compound & case & functional & remark & result \\
\hline
Mg at the coherent Cu(111)/bilayer h-BN interface & substitution at the most open Cu site, coverage one solute per 0.66 nm², 1 and 1 surface cells matched, relative rotation 0°, BN strained 0.7% and 0.7% & r2SCAN+rVV10 & not checked against measurements; an idealized interface, with no sites tried inside the BN & segregation energy relative to a substitutional site in bulk Cu (negative = favorable segregation) -0.53 eV \\
Nb segregated at the Σ5 (310)[001] symmetric tilt grain boundary in fcc Cu & solute swapped for a Cu atom 2.7 Å from the plane of the boundary, one per 0.81 nm² of boundary area & r2SCAN & this method missed its lab check & segregation energy relative to a substitutional site in bulk Cu (negative = favorable segregation) -0.29 eV \\
manganese at the coincidence-site-lattice interface between copper (111) and tantalum-terminated rock-salt TaN(111) & substitution at the most open Cu site, coverage one solute per 0.72 nm², 13 and 9 surface cells matched, relative rotation 13.9°, TaN strained -2.3% and -2.3% & r2SCAN & not checked against measurements; an idealized interface, with no sites tried inside the TaN; the partner has distorted & segregation energy relative to a substitutional site in bulk Cu (negative = favorable segregation) -0.08 eV \\
chlorine at the coincidence-lattice interface of copper (111) with the oxygen-terminated (0001) face of α-phase Al2O3 & substituting for Cu 2.2 Å from the interface plane, one solute atom per 0.72 nm², matched at 13:4 surface cells, rotated by 13.9°, Al2O3 strained by -4.2% and -4.2% & r2SCAN & not checked against measurements; an idealized interface, with no sites tried inside the Al2O3; the host has moments that may be an artifact & segregation energy relative to a substitutional site in bulk Cu (negative = favorable segregation) -0.45 eV \\
Pd segregated to the coincidence interface between Cu(111) and C-terminated 3C-SiC(-1-1-1) & 1 solute per 0.72 nm², 13:9 surface unit cell match, twist angle 13.9°, SiC strain -1.4% and -1.4% & PBEsol & not checked against measurements; an idealized interface, with no sites tried inside the SiC & E_seg at the most favorable segregation site, relative to a substitutional site in bulk Cu (negative if bound) 0.01 eV \\
Br at the coincidence interface between Cu(111) and bcc Ta(110) & one impurity atom per 0.78 nm², near-coincidence match of 14:10 surface cells, in-plane rotation 10.2°, misfit accommodated by straining the tantalum 3.1% and -2.7% & RPBE & not checked against measurements; an idealized interface, with no sites tried inside the Ta & E_seg at the most favorable segregation site, relative to a substitutional site in bulk Cu (negative if bound) -0.79 eV \\
Bi at the Cu(111)/Al-terminated wurtzite AlN(0001) coincidence interface & substituting for Cu 3.2 Å from the interface plane, one solute atom per 0.72 nm², matched at 13:9 surface cells, rotated by 13.9°, AlN strained by -2.2% and -2.2% & r2SCAN & not checked against measurements; an idealized interface, with no sites tried inside the AlN & segregation energy relative to a substitutional site in bulk Cu (negative = favorable segregation) -0.25 eV \\
Mn at the coincidence interface of Cu(111) with Mo(110) & one solute atom per 1.11 nm², matched at 10:8 surface cells, rotated by 5.3°, Mo strained by 0.3% and -1.7% & RPBE & not checked against measurements; an idealized interface, with no sites tried inside the Mo & E_seg at the most favorable segregation site, relative to a substitutional site in bulk Cu (negative if bound) -0.20 eV \\
F segregated to the coincidence interface between Cu(001) and TiN(001) & substitution at the most compressed Cu site, coverage one solute per 0.83 nm², 13 and 9 surface cells matched, relative rotation 33.7°, TiN strained 1.5% and 1.5% & r2SCAN & not checked against measurements; an idealized interface, with no sites tried inside the TiN & segregation energy relative to a substitutional site in bulk Cu (negative = favorable segregation) -0.48 eV \\
Ti at the coincidence interface of Cu(111) with two sheets of 2H-MoS2 & 1 solute per 1.04 nm², 19:12 surface unit cell match, twist angle 6.6°, MoS2 strain -0.2% and -0.2% & RPBE+D4 & not checked against measurements; an idealized interface, with no sites tried inside the MoS2 & E_seg at the most favorable segregation site, relative to a substitutional site in bulk Cu (negative if bound) -0.96 eV \\